formula, symmetry, case, method, remark, result
freestanding (100)-oriented antipolar Pbca Hf0.5Zr0.5O2 thin film with a thickness of 12 cation layers, -, "indexed with a = 10.0 Å, b = 5.2 Å, c = 5.1 Å, alternating Hf/Zr layers, no adsorbates", r2SCAN+rVV10, not checked against measurements, "mean cation Bader charge QB in cation layer 1 from the surface, averaged over the upper and lower faces 2.58 e; mean cation Bader charge QB in cation layer 2 from the surface, averaged over the upper and lower faces 2.66 e; mean cation Bader charge QB in cation layer 3 from the surface, averaged over the upper and lower faces 2.67 e; mean cation Bader charge QB in cation layer 4 from the surface, averaged over the upper and lower faces 2.67 e; mean cation Bader charge QB in cation layer 5 from the surface, averaged over the upper and lower faces 2.67 e; mean cation Bader charge QB in cation layer 6 from the surface, averaged over the upper and lower faces 2.67 e"
BN, F-43m, "interstitial Cu, charge -1, no free-carrier scattering, 1e20 defects/cm³", HSE06 (partly with r2SCAN force constants) + T-matrix and Boltzmann transport, "the same calculation in r2SCAN missed its lab check on dopants that give free carriers; the defect's scattering is probably a little low; from a small supercell, whose images affect the defect strongly", phonon thermal conductivity at 300 K with mean free paths limited to 20 nm by boundary scattering 50.5 W/m-K; phonon thermal conductivity at 300 K with mean free paths limited to 100 nm by boundary scattering 105 W/m-K; phonon thermal conductivity at 300 K with mean free paths limited to 1000 nm by boundary scattering 159 W/m-K
the reaction MoO(OH)I2* → MoOI2* + OH* on Mo(110), -, -, rev-vdW-DF2, this method missed its lab check; further bonds break past the saddle, activation barrier relative to the adsorbed reactant 0.44 eV
3C-GaP, -, "phosphorus monovacancy, charge -2, spin 1/2, about C2 symmetry, nucleus: Ga with 3 P at 2.39 to 2.58 Å and 1 Ga at 2.73 Å, 3.25 Å from the atom with the most spin, mean of 2 alike", DD-PBE0 on HSE06 geometries, "this charge is never the stable one; rough, as it's sensitive to the k-mesh; the isotropic part lacks core polarization", Fermi contact term for ⁶⁹Ga 358 MHz; ⁶⁹Ga anisotropic hyperfine parameter b (A∥ = a + 2b) 9.91 MHz
"amorphous Si3N4, surface groups: 4.3 NH2/nm² + 4.3 NH/nm²", -, "reaction N-H* + HfCp(NMe2)3 → N-Hf(C5H5)(NMe2)2* + HNMe2 (HfCp(NMe2)3 = (cyclopentadienyl)tris(dimethylamido)hafnium) at a full inhibitor layer of 1,2,4-triazole (bound by triazole + NH2* → C2H2N3* + NH3; 3.4 per nm²), less one molecule per cell,, surface cell area 1.16 nm²", ωB97M-V//r2SCAN+rVV10, not checked against measurements; its edge-sharing tetrahedra may be unusually reactive; one patch of a glass that a learned potential made; the slab has a lower form, energy of the adsorbed products relative to the separated reactants -0.15 eV; reaction energy from the separated reactants to the separated products -0.19 eV
the reaction Ir(CH2CHCH2)* + O* → Ir(CH2CCH2)* + OH* on Ir(111), -, -, harmonic transition-state theory on RPBE//rev-vdW-DF2, -, "log10 of the forward rate constant in s⁻¹ at 200 °C, per site at unit coverages -10.0; log10 of the forward rate constant in s⁻¹ at 300 °C, per site at unit coverages -6.1; log10 of the forward rate constant in s⁻¹ at 400 °C, per site at unit coverages -3.3; log₁₀(k_−1/s⁻¹), reverse step, per site with θ = 1 for each reacting adsorbate, T = 300 °C 3.3"
polar orthorhombic (Pca21) ZrO2 with Sc on 6.25% of the cation sites and V on 6.25% of the cation sites, -, "fully relaxed, single Zr28Sc2V2O64 SQS", DFT-LDA, not checked against measurements, VRH bulk modulus 183 GPa; G_VRH 88 GPa
hydrogen-covered silicon (001)-2×1 surface with its in-plane lattice parameter changed by +1.5%, -, "reaction SiH2(g) + H* → SiH3* (insertion in a surface bond) at a surface Si atom, 2.44 nm² supercell", r2SCAN+rVV10, -, "d_Si-Si (new bond, final state) 2.34 Å; Si-H internuclear distance across the new bond in the optimized product structure 1.49 Å"
hydrolytic scission of the Si–Si bond of the silicon model cluster Si(SiH3)(OH)2-SiH3 in water with assistance from ethylenediamine (EDA), -, "3 extra explicit H2O, [etchant] = 1 M, associative pathway", ωB97M-V/SMD//B3LYP-D4, this method missed its lab check, electronic energy of the third intermediate relative to the separated reactants (with the bond broken and a new group on the center) -66.2 kJ/mol; electronic energy of the fourth transition state (hydrogen transfer) relative to the isolated reactants -40.7 kJ mol⁻¹; E_elec(PC) rel. to isolated reactants -164.1 kJ mol⁻¹
gas-phase reaction InCl2(OH) → InCl2 + OH, -, -, a collision-limit estimate on PBE0-D3(BJ), not checked against measurements, "maximum possible log10 k∞ at 200 °C, k∞ in s⁻¹ -18.3; maximum possible log10 k∞ at 300 °C, k∞ in s⁻¹ -12.1; maximum possible log10 k∞ at 400 °C, k∞ in s⁻¹ -7.7"
protolytic elimination of HCl from BCl3 + CH3OH to form BCl2OCH3 in the gas phase, -, -, transition-state theory with Eckart tunneling on PW6B95-D3(BJ)//ωB97X-D3(BJ), the same calculation in ωB97M-V missed its lab check on rates, log10(k∞/cm³ molecule⁻¹ s⁻¹) at 100 °C -17.5; log10(k∞/cm³ molecule⁻¹ s⁻¹) at 200 °C -16.8; log10(k∞/cm³ molecule⁻¹ s⁻¹) at 300 °C -16.2; log10(k∞/cm³ molecule⁻¹ s⁻¹) at 400 °C -15.8
reaction Mo(OH)* + H* → Mo* + H2O* on Mo/Si-terminated tetragonal MoSi2(110), -, -, optB88-vdW//rev-vdW-DF2, this method puts whole depositions too far uphill, ΔrE for separately adsorbed species 1.05 eV
amorphous In-Ga mixed oxide with a molar In-to-Ga ratio of 1:2, -, "O atom (bonded to 2 In and 1 Ga; 2.96 Å from the defect) at an O vacancy holding one H (charge -1; as H on metal; the missing O was bonded to 4 In; nearest metals In at 2.0 Å, In at 2.1 Å, In at 2.2 Å, In at 2.8 Å and Ga at 3.3 Å)", r2SCAN meta-GGA, "such values missed their lab check; a learned potential made the glass; metals trap two of the electrons, and in HSE06 such forms are almost never as stable as charge +1", ¹⁷O quadrupole coupling constant (C_Q) 4.06 MHz; quadrupole asymmetry parameter η 0.82
Rh7B3, "P63mc, no. 186", -, rev-vdW-DF2, not checked against measurements, "ΔGf(200 °C), harmonic approximation -0.266 eV/atom; ΔGf(300 °C), harmonic approximation -0.271 eV/atom; ΔGf(400 °C), harmonic approximation -0.276 eV/atom"
CH3CCCCH3(a) → CH3CCCCH2(a) + H(a) on CoSi2(110)-Co/Si, -, -, r2SCAN+rVV10//rev-vdW-DF2, the same calculation in rev-vdW-DF2 missed its lab check, activation barrier relative to the adsorbed reactant 0.38 eV
amorphous In-Zn mixed oxide with a molar In-to-Zn ratio of 1:3, -, "In atom (bonded to 6 O at 2.19 to 2.30 Å), defect-free, melt-quenched sample 4", r2SCAN meta-GGA, "such values missed their lab check, which had only other elements; a learned potential made the glass", QCC C_Q for In-115 130 MHz; quadrupole asymmetry parameter η 0.34
4H-SiC(0001) with each outermost Si atom capped by a single OH, -, "reaction Ru(tmm)(CO)3 → Ru(tmm)(CO)2* + CO (Ru(tmm)(CO)3 = tricarbonyl(trimethylenemethane)ruthenium), surface cell area 0.98 nm²", optB88-vdW//r2SCAN+rVV10, not checked against measurements; on the hexagonally stacked one of this polytype's two terraces, reaction energy from the separated reactants to the separated products 0.99 eV
the gas-phase dissociation Ni(dmamp)2⁺ → Ni(dmamp) + dmamp⁺ (rearranged), -, dmamp: 1-dimethylamino-2-methyl-2-propoxo, ωB97M-V//ωB97X-D3(BJ), not checked against measurements, dissociation energy at 0 K 2.81 eV
pristine C54 TiSi2(001), -, "F atom (in F4W; bonded to W; one of 2 alike) of reacted WF6 (split into F4W (on Si and Ti), F (on Si and Ti) and F (on Ti)), surface concentration Γ = 0.64 nm⁻²", RPBE ΔSCF on r2SCAN+rVV10 geometries, "its lab check passed, but had no case like this; the thin slab distorts; the surface is metastable, as it has a lower form; other products may be lower", F 1s core-electron binding energy (CEBE) from EF on a scale anchored to one measured line 684.52 eV
Si–Si bond cleavage in the silicon cluster model Si(OH)3-SiH3 by HF and H3O⁺ in aqueous solution, -, "3 additional explicit water molecules, 1 M preassociated etchant, associative pathway", r2SCAN-D4/SMD//B3LYP-D4, this method missed its lab check; the change with temperature is unreliable, log10 of the pseudo-first-order Eyring rate constant per bond in s⁻¹ at 80 °C and 1 mol/L preassociated etchant -3.3
clean (0001) facet of Ru, -, "bis(ethylcyclopentadienyl)ruthenium adsorbed on a full inhibitor layer of aniline (bound by aniline → C6H6N* + ½ H2; 1.9 per nm²), surface cell area 1.57 nm²", r2SCAN+rVV10, -, minimum H(molecule)–Ru(surface) distance 2.76 Å; Ru height of the precursor above the pristine layer's top heavy atom 3.2 Å; net molecular charge in the adsorbed state (Bader partitioning) -0.05 e
amorphous Ta2O5 with 4.7×10¹⁴ OH/cm², -, "reaction O-[C4H12NSi]* + HfCl4 → O-HfCl3* + [C4H12NSi]Cl at a full inhibitor layer of bis(dimethylamino)dimethylsilane (bound by SiMe2(NMe2)2 + H* → SiC4H12N* + C2H7N; 3.1 per nm²), cell footprint 1.27 nm², gas pressure set to 10 Pa", transition-state theory on optB88-vdW//r2SCAN+rVV10, not checked against measurements; one patch of a glass that a learned potential made; the slab has a lower form; with estimated vibrations, "log10 of the net rate per site in s⁻¹ at 150 °C, ignoring competing reactions -16.9; log10 of the net rate per site in s⁻¹ at 250 °C, ignoring competing reactions -14.0; log10 of the net rate per site in s⁻¹ at 350 °C, ignoring competing reactions -12.0"
"dried amorphous SiO2, with strained, exposed Si and 1.4 free OH per nm²", -, "C atom (in C6H15O3Si; bonded to 2 H, O and C; one of 3 alike) of reacted Si(OEt)4 (split into C6H15O3Si (on O) and C2H5O (on Si)), coverage 0.69 per nm²", PBEsol ΔSCF on r2SCAN+rVV10 geometries, "its lab check passed, but had no case like this; one small patch, and a learned potential made the glass; the surface is metastable, as it has a lower form; other products may be lower", "EB(C 1s) (adsorbate-free surface E_vac = 0, calibrated to one experimental line) 292.28 eV"
gas-phase dissociation HfCp2(NH2)⁺ → HfCp(NH2)⁺ + Cp, -, -, ωB97M-V//ωB97X-D3(BJ), not checked against measurements, dissociation energy at 0 K 5.37 eV
TaN, "P-6m2, no. 187", "H randomly substituted for N, N-site fraction 24%, overall site fraction 11.8/100, no phonons, direction-averaged", LDA + Kubo-Greenwood on PBEsol geometries, "not checked against measurements; unreliable and perhaps mostly an artifact, as the method gives even the perfect crystal a sizable resistivity; the host has few or slow carriers, so it may be off severalfold; many defects may have changed form on relaxing; not fully relaxed", electrical resistivity in the T → 0 limit 384 uOhm cm; residual resistivity per unit defect concentration 33 μΩ cm per % of sites
gaseous SiMe(OMe)2, -, name: dimethoxo(methyl)silicon, ωB97M-V//ωB97X-D3(BJ), -, contribution of silicon 3p atomic orbitals to the molecular orbital that loses an electron on vertical ionization 42 %; contribution of silicon 3s atomic orbitals to the molecular orbital that loses an electron on vertical ionization 20 %; contribution of oxygen 2p atomic orbitals to the molecular orbital that loses an electron on vertical ionization 19 %; contribution of carbon 2p atomic orbitals to the molecular orbital that loses an electron on vertical ionization 6 %; contribution of hydrogen 1s atomic orbitals to the molecular orbital that loses an electron on vertical ionization 5 %; fraction of the vertically ionized orbital outside the occupied free-atom shells 6 %
amorphous MoO3 with 4.1 OH per nm² (a model of molybdenum's native oxide), -, "reaction SiMe3(NMe2) → SiMe3* + NMe2* (SiMe3(NMe2) = (dimethylamino)trimethylsilane), 1.46 nm² cell", r2SCAN+rVV10, not checked against measurements; one patch of a glass that a learned potential made, energy of the adsorbed products relative to the separated reactants -1.36 eV
InGaZnO4 in the amorphous state, -, "O atom (bonded to 2 In, 1 Ga and 1 Zn; 2.96 Å from the defect) at an O vacancy (charge +2; the missing O was bonded to 3 In and 1 Ga; nearest metals Ga at 2.2 Å, In at 2.2 Å, In at 2.3 Å, In at 2.6 Å and Ga at 3.4 Å)", LAK on r2SCAN geometries, such values missed their lab check; a learned potential made the glass, ¹⁷O quadrupole coupling constant (C_Q) 1.05 MHz
amorphous 2:1:3 indium-gallium-zinc oxide, -, "20 non-hydroxyl O atoms (those within 4 Å of the defect) at an O vacancy holding two H (charge +2; as one H on metal and a hydroxyl; the missing O was bonded to 1 In and 3 Zn; nearest metals Zn at 1.7 Å, Zn at 2.2 Å, Zn at 2.2 Å, In at 2.5 Å and Zn at 3.0 Å)", r2SCAN meta-GGA, "not checked against measurements; a learned potential made the glass; without the cell's charged background, about 0.2 eV higher per unit of positive charge", site-averaged initial-state O 1s CLBE shift relative to the same sites without the defect 0.12 eV
gaseous HfO, -, name: hafnium monoxide, ωB97M-V//ωB97X-D3(BJ), -, ground-state multiplicity 1
gaseous Rh(OAc)2, -, name: bis(acetato)rhodium, binary-encounter-Bethe (BEB) theory on Hartree-Fock orbitals with an ωB97M-V threshold, not checked against measurements; Hartree-Fock's electronic state may differ from DFT's, peak value of the total electron ionisation cross-section Q_ion 17.9 Å²; position of the maximum in the electron ionisation cross-section 92 eV
"bare Ru(0001) versus AlN(0001), with NH2 on three in four of the top Al atoms and NH3 on the rest", -, "initial uptake of bis(ethylcyclopentadienyl)ruthenium after the inhibitor (dimethylamino)trimethylsilane (100 Pa; a full layer wherever it stays), precursor at 10 Pa", transition-state theory on optB88-vdW//r2SCAN+rVV10 (no better than guessing on published processes), "r2SCAN+rVV10 missed its lab check on sticking probabilities; first steps on ideal surfaces, not a film's selectivity; this approach missed its lab check on selectivity; uptake on AlN may be too low; uptake on Ru(0001) is rough", base-10 logarithm of the uptake rate on Ru(0001) relative to AlN at 150 °C 29.1; base-10 logarithm of the uptake rate on Ru(0001) relative to AlN at 250 °C 23.3; base-10 logarithm of the uptake rate on Ru(0001) relative to AlN at 350 °C 19.4